Computed values

| formula | space group | system | theory | remark | result |
|---|---|---|---|---|---|
| β-Ga₂O₃ | - | nearest-neighbor Ca_Ga–Mg_Ga pair | PBE0 | - | binding energy ((Ca_Ga-Mg_Ga)⁰ from Ca_Ga⁰ + Mg_Ga⁰, > 0 is attractive) 0.17 eV; binding energy ((Ca_Ga-Mg_Ga)¹⁻ from Ca_Ga¹⁻ + Mg_Ga⁰, > 0 is attractive) -0.09 eV; binding energy ((Ca_Ga-Mg_Ga)²⁻ from Ca_Ga¹⁻ + Mg_Ga¹⁻, > 0 is attractive) -0.46 eV |
| hafnon (HfSiO₄) | - | nearest-neighbor F_O–N_O pair | HSE06 hybrid DFT | F_O–N_O(+5) may not be converged; the host may rearrange around F_O–N_O(+5) | (3+/5+) level relative to the valence band maximum 0.48 eV; (3+/5+) level's depth below the conduction band minimum 6.76 eV |
| LuNi₀.₅Mn₀.₅O₃ | Pnma | statistically disordered mixed crystal | r2SCAN+U | - | heat of formation -2.80 eV atom⁻¹ |
| Mg₂Cd₃TeS₄(100) surface | I-4m2 | top layer Mg₂Cd₃TeS₄, then Mg₂Cd₃TeS₄ | r2SCAN+rVV10 | - | calculated surface gap 1.22 eV |